Computed values

* YbCo₂Ga₂ in No. 139, -3% biaxial strain in the (001) plane: HSE06 hybrid DFT density of electronic states g(E) within roughly 0.2 eV on either side of the Fermi level 0.576 states/eV per atom